[Kwant, on bands from HSE06 with spin-orbit coupling] chalcopyrite MgSiP2 [I-42d]: forward peak current density of the tunnel junction = -2.31 log₁₀ of A/cm², zero-bias tunnelling resistance-area product R_0A = 0.6 log₁₀ of Ω cm², tunnelling current at a reverse bias of 0.3 V = -0.5 log₁₀ of A/cm²
[r²SCAN] ScNi4Zn8 [I4/mmm]: volume = 13.3 Å3/atom
[HSE06] Sr₂Zr₇O₁₆ [#148]: ΔE_f = -3.54 eV atom⁻¹
[r²SCAN+rVV10] RbSnP [#186]: G = 21 GPa, Young's modulus = 51 GPa